With r2SCAN + spin-orbit coupling, we obtain for Cs6Au2HCl3 (space group #12) a valence spin splitting of 0.00 meV, a valence spin splitting coefficient α of 0.00 eV Å, a conduction spin splitting of 0.00 meV and a conduction spin splitting coefficient α of 0.00 eV Å.
Calculations on Na2SnH2F8 (space group C2/m) with r2SCAN + spin-orbit coupling yield a valence spin splitting of 0.00 meV, a valence spin splitting coefficient α of 0.00 eV Å, a conduction spin splitting of 0.00 meV and a conduction spin splitting coefficient α of 0.00 eV Å.
Calculations on 2H-MoS2 (space group #194) with r2SCAN + spin-orbit coupling yield a valence spin splitting of 0.00 meV, a valence spin splitting coefficient α of 0.00 eV Å, a conduction spin splitting of 0.00 meV and a conduction spin splitting coefficient α of 0.00 eV Å.
Calculations on RbNaAgCl3 (space group #11) with r2SCAN + spin-orbit coupling yield a valence spin splitting of 0.00 meV, a valence spin splitting coefficient α of 0.00 eV Å, a conduction spin splitting of 0.00 meV and a conduction spin splitting coefficient α of 0.00 eV Å.